First-principles data

LDA gives the (100) surface of Tl2HgGeTe4 (I-42m) (12.5 Å film) a theoretical band gap of 0.48 eV. PET-MAD-S 1.6+D3(BJ) (machine-learned potential) predicts that Cs4GePb3Sb4 (Cm) has a cell volume per atom of 41.0 Å^3/atom. PBEsol predicts that the (010) surface plane of Ag2In (Pnma) (8.4 Å thin film) has a surface formation energy of 0.92 J m-2. LDA predicts that the (110) surface of Y5P4S (I4/m) (12.5 Å film) (remark: doubtful: it includes the strain energy of another functional's geometry) has a surface formation energy of 1.46 J m-2. HSE06 predicts that the (100) surface plane of BiLuO3 (Pnma) (9.1 Å thin film) has a surface formation energy of 0.88 J m-2. OFR2 predicts that the (100) surface of CsBi2F7 (Cmmm) (14.5 Å film) (remark: doubtful: it includes the strain energy of another functional's geometry) has a surface formation energy of 0.31 J m-2. HSEsol gives Ba3Bi4Sc2 (C2/m) a theoretical band gap of 0.77 eV. r2SCAN predicts that Bi substituting for Hg (next to 1 S and 3 Se) in Cd4Hg2S5Se (P3m1) (substituted fraction x = 1/6) (remark: doubtful) has a substitutional energy of 1.03 eV.